First-principles data

We ran DFT-r2SCAN on an O atom (bonded to 1 In and 2 Ga; 3.79 Å from the defect) at an O vacancy holding two H (charge +2; as one H on metal and a hydroxyl; the missing O was bonded to 1 In and 2 Ga; nearest metals Ga at 1.8 Å, Ga at 1.9 Å, In at 2.5 Å, Ga at 3.2 Å and Ga at 3.6 Å) in amorphous In-Ga mixed oxide with a molar In-to-Ga ratio of 1:5 (remark: such values missed their lab check; a learned potential made the glass) and found that its ¹⁷O quadrupole coupling constant (C_Q) is 4.97 MHz and its asymmetry parameter η of the electric field gradient tensor is 0.71. When an O atom (bonded to 2 Ga and 2 Zn; 3.40 Å from the defect) at interstitial H (charge +1; as a hydroxyl; nearest metals Zn at 2.4 Å, Ga at 2.4 Å, Ga at 2.5 Å, Zn at 2.6 Å and Ga at 2.7 Å) in amorphous Ga-Zn oxide (Ga:Zn = 2:1) is calculated with LAK on r2SCAN geometries (remark: such values missed their lab check; a learned potential made the glass), the ¹⁷O quadrupole coupling constant (C_Q) is -2.51 MHz.